Calculated properties

compound & system & theory & remark & result \\
\hline
bare (100)-oriented silicon surface with asymmetric dimers in a primitive (2×2) pattern & surface Si atom (bonded to 3 Si, and to S of the adsorbate; 0.4 Å below the adsorbate-free surface's top heavy atom) beside intact adsorbed COS, coverage 0.85 per nm² & PBEsol ΔSCF on r²SCAN+rVV10 geometries & its lab check passed, but had no case like this; partly dissociated, with a bond stretched by over 18% & core-level Si 2p3/2 binding energy (from the vacuum level of the adsorbate-free surface, calibrated to one measured line) 104.54 eV; core-level Si 2p3/2 binding-energy shift (relative to the substrate's own line) 0.20 eV \\
hydroxylated α-cristobalite SiO₂(101) (single silanols, 4.9 OH/nm²) & Si atom (in C4H11NSi; bonded to N and 2 C, and to O of the surface) of the adsorbed product of the step O-SiMe2(NMe2)* + H → O-SiMe(NMe2)(CH2)* + H2 (earlier: SiMe2(NMe2)2 binds at O-H and loses NMe2 as HNMe2), coverage 0.61 per nm² & r²SCAN ΔSCF on r²SCAN+rVV10 geometries & its lab check passed, but had no case like this; the product may have lower forms & core-level Si 2p3/2 binding energy (from the vacuum level of the adsorbate-free surface, calibrated to one measured line) 107.12 eV; core-level Si 2p3/2 binding-energy shift (relative to the substrate's own line) -1.52 eV; initial-state part of the Si 2p3/2 shift (relative to the substrate's own line) -1.25 eV; final-state (screening) part of the Si 2p3/2 shift (relative to the substrate's own line) -0.27 eV \\